DFT results

MACE-MPA-0 (machine-learned potential) predicts that a neutral La-site vacancy (next to 3 Sn and 3 Te) in ordered La$_{3}$SnTe$_{1.5}$S$_{0.5}$ (P$\bar{1}$) (36 atoms per supercell, pure elements as reference) has a formation energy of 3.33 eV.